A neutral Sn interstitial in Sn$_{5}$In$_{3}$ in Pmmm (in the tin-rich limit, using a cell of 32 atoms) was studied in DFT (PBEsol), where its formation enthalpy equals 1.00 eV.

Within r2SCAN meta-GGA, a neutral Rh vacancy in ZrMnRh2 in P4/mmm (32-atom cell, from the pure elements) (remark: not the ground state) is found to have a formation enthalpy of 2.30 eV.

A neutral Fe vacancy defect (next to 3 Fe and 7 Ga) in Ga$_{7}$Fe$_{5}$Sc in Cm (26-atom host supercell, chemical potentials taken from the elemental phases) was studied in r2SCAN meta-GGA, where its formation enthalpy equals 1.19 eV.

A neutral Ge-on-Pd antisite in RhPdSrGe$_{2}$ in P4/nmm (30-atom host supercell, chemical potentials taken from the elemental phases) was studied in PET-OMat-S (machine-learned potential), where its formation enthalpy equals 0.77 eV.

A neutral Cl-on-Br antisite (site 1 of 2) in ReCl$_{2}$Br$_{2}$ in Immm (30-atom host supercell, chemical potentials taken from the elemental phases) was studied in r2SCAN+rVV10 (remark: doubtful: it includes the strain energy of another functional's geometry), where its formation enthalpy equals -0.27 eV.

A neutral O vacancy defect (5-fold site) in NbCa$_{6}$O$_{8}$ in Fm$\bar{3}$m (30-atom host supercell, chemical potentials taken from the elemental phases) was studied in TM (remark: doubtful: it includes the strain energy of another functional's geometry), where its formation enthalpy equals 6.50 eV.

A neutral S vacancy defect (site 2 of 3) in ordered CdS$_{0.6}$Te$_{0.4}$ in Cm (30-atom host supercell, chemical potentials taken from the elemental phases) was studied in DFT (PBEsol), where its formation enthalpy equals 2.68 eV.

Within DFT (PBEsol), a neutral Pd vacancy defect (next to 2 Au, 8 Pd and 2 Sn) in Sn$_{2}$AuPd$_{8}$ in Immm (33-atom host supercell, chemical potentials taken from the elemental phases) is found to have a formation enthalpy of 1.18 eV.

Within HSE06 hybrid DFT, a neutral S vacancy in CaCu3S3 in R-3 (28-atom cell, from the pure elements) (remark: doubtful: it includes the strain energy of another functional's geometry) is found to have a formation enthalpy of 0.71 eV.

Within DFT (PBEsol), a neutral Te vacancy (4-fold site) in RuFeTe4 in P2/m (24-atom cell, from the pure elements) is found to have a formation enthalpy of 3.50 eV.

Within r2SCAN meta-GGA, a neutral Ag vacancy (15-fold site) in Ag4Zn3 in Cmmm (28-atom cell, Zn-rich) is found to have a formation enthalpy of 0.79 eV.

A neutral Se-on-Te antisite (site 2 of 2) in Pt5S5Se3Te2 in P3m1 (45-atom cell, from the pure elements) was studied in SCAN+rVV10 (remark: doubtful: it includes the strain energy of another functional's geometry), where its formation enthalpy equals -0.22 eV.

A neutral Ti vacancy defect in RuWTaTi in P4mm (32-atom host supercell, chemical potentials taken from the elemental phases) was studied in DFT (PBEsol), where its formation enthalpy equals 4.67 eV.

A neutral H interstitial in La2Cr2C3 in C2/m (28-atom cell, from the pure elements) was studied in PET-MAD-S 1.6 (machine-learned potential), where its formation enthalpy equals -0.55 eV.

Within r2SCAN+D3(BJ), a neutral Zn vacancy defect in SnZnCu$_{2}$O$_{4}$ in C2/m (32-atom host supercell, chemical potentials taken from the elemental phases) is found to have a formation enthalpy of 3.84 eV.

A neutral Zn vacancy in WPt6Zn in P4/mmm (32-atom cell, from the pure elements) was studied in r2SCAN meta-GGA, where its formation enthalpy equals 1.78 eV.